Simulation summary

| formula | symmetry | case | functional | remark | result |
|---|---|---|---|---|---|
| ScAu2Zn | Fm-3m | Ta substituting for Sc, 1 in 8 | LDA+SOC | - | substitution energy 2.26 eV |
| GaCuPt2Sr | No. 119 | Cd dopant on a Cu site (Cd_Cu), on 1 of 5 sublattice sites | rev-vdW-DF2 | - | density of states within about 0.4 eV of the Fermi level 0.435 states/eV per atom |
| (010)-oriented SrHOI surface | No. 62 | t_film = 10.5 Å | HSE12+SOC | - | electron affinity 1.44 eV |
| GaZr2N | No. 160 | - | DFT (r2SCAN) | - | lattice constant a 3.251 Å; lattice constant c 21.17 Å; density 6.844 g/cm³; mean distance to the nearest neighbour 2.428 Å; shortest distance between two atoms 2.252 Å |
| (001)-oriented TiHf2O6 surface | No. 136 | t_film = 9.4 Å | GW (G0W0 from r2SCAN) | - | calculated smallest direct gap 5.304 eV |
| LaNiAgSi2 | P4/nmm | (100) surface, 4.2 Å film | PBEsol+DMFT | - | largest lasting moment of a d shell in the paramagnet 0.017 μB; largest instantaneous moment of a d shell 1.007 μB; mass enhancement of the quasiparticles 1.046 |
| Co4WTa | No. 164 | - | DFT-PBEsol | - | volume 11.9 Å³/atom |
| IrNbBa2O6 | No. 225 | La dopant on a Ba site (La_Ba), on 1 of 6 sublattice sites | DFT-PBEsol | - | substitution energy 0.37 eV |
| Au4AlP10 | R3m | neutral Au vacancy (4-fold site), 30-atom cell, from the pure elements | rMS-RPBEl | doubtful: it includes the strain energy of another functional's geometry | defect formation energy 1.16 eV |
| Cs2BrClF2 | I4mm | neutral Cl-on-Br antisite, 30-atom cell | hybrid DFT (HSE06) | - | calculated widest gap near the Fermi level 4.298 eV; calculated gap between filled and empty levels 4.298 eV |
| rhombohedral perovskite AlLaO3 | - | Ru dopant on an Al site (Ru_Al), 25% Ru substitution | PBEsol+DMFT | - | largest lasting moment of a d shell in the paramagnet 0.885 μB; largest instantaneous moment of a d shell 1.361 μB |
| (010)-oriented Pd5Te surface | No. 65 | t_film = 11.5 Å | DFT (r2SCAN) | - | work function 4.71 eV |
| (11-20)-oriented PtY2Te surface | No. 166 | t_film = 6.1 Å | DFT-PBEsol | - | ionization energy 3.03 eV |
| (110)-oriented Fe2VSc surface | No. 123 | t_film = 10.3 Å | DFT (r2SCAN) | doubtful: a missing or small moment may come from starting with too little spin, or none | surface energy 2.30 J/m2 |
| (100)-oriented CrTa5 surface | No. 65 | t_film = 9.2 Å | hybrid DFT (HSE06) | - | work function 4.86 eV |
| MgCdS2 | Pna21 | (100) surface, 10.6 Å film | hybrid DFT (HSE06) | - | electron affinity 3.53 eV |
| InCuSiO4 | No. 74 | Ga dopant on a Si site (Ga_Si), on 1 of 6 sublattice sites | DFT-PBEsol | - | substitution energy 2.55 eV |
| LaAuSi | P63/mmc | Cu substituting for Au, 12.5% Cu | DFT (r2SCAN) | - | lattice constant a 4.342 Å; lattice constant c 8.525 Å; mean distance from the doped site to its 3 nearest neighbours 2.416 Å; change in volume per atom -0.934 % |
| TiAu2 | I4/mmm | Mg substituting for Ti, 1 in 9 | PBEsol+DMFT | - | largest lasting moment of a d shell in the paramagnet 0.403 μB; largest instantaneous moment of a d shell 1.684 μB |
| WVO4 | Pbcn | (010) surface, 5.5 Å film | hybrid DFT (HSE06) | not the ground state | net moment 0.50 μB/atom |
| fergusonite NbLuO4 | No. 15 | Pd dopant on a Lu site (Pd_Lu), on 1 of 4 sublattice sites | sX-LDA | - | calculated widest gap near the Fermi level 2.025 eV; calculated gap between filled and empty levels 2.025 eV; net spin moment of the cell 1 μB; largest spin moment on one atom 0.677 μB |
| ordered TiVGe0.5Si0.5 | No. 99 | W dopant on a vanadium site (W_V), on 1 of 8 sublattice sites | rev-vdW-DF2 | doubtful: it includes the strain energy of another functional's geometry | substitution energy 0.58 eV |
| Pd3Ni | I4/mmm | (100) surface, 7.6 Å film | hybrid DFT (HSE06) | - | calculated band gap 0.00 eV |
| AlCoMn2 | No. 216 | Re dopant on a Co site (Re_Co), on 1 of 8 sublattice sites | r2SCAN+rVV10 | doubtful | substitution energy 0.44 eV |
| MoRh4 | I4/m | (110) surface, 12.8 Å film | DFT (r2SCAN) | - | density of states within about 0.2 eV of the Fermi level 1.141 states/eV per atom |
| Bi2InSe4 | No. 166 | - | DFT (LDA) | - | density of states within about 0.2 eV of the Fermi level 0.615 states/eV per atom |
| MoAl4 | Cm | Bi atom occupying an Al lattice site (site 4 of 7), 1 in every 24 substituted | AM05 | doubtful: it includes the strain energy of another functional's geometry | substitution energy 1.20 eV |
| LiAlSi | F-43m | neutral Si-on-Al antisite, 48-atom cell, from the pure elements | PET-MAD-S 1.6 (machine-learned potential) | - | defect formation energy 1.04 eV |
| CoO8Cl2 | No. 148 | freestanding sheet, number of layers: 1 | hybrid DFT (HSE06) | - | ionization energy 9.30 eV |
| PbIn2F4 | - | freestanding sheet | hybrid DFT (HSE06) | - | calculated widest gap near the Fermi level 3.476 eV; calculated gap between filled and empty levels 3.476 eV |
| (100)-oriented TlCs2Cl5 surface | No. 107 | t_film = 11.6 Å | hybrid DFT (HSE06) | - | mean distance to the nearest neighbour 2.790 Å; distance between the film's outermost nuclei 11.16 Å; shortest distance between two atoms 2.465 Å |
| GaAlAsSb | Cm | - | DFT-PBEsol | - | energy of formation -0.01 eV/atom |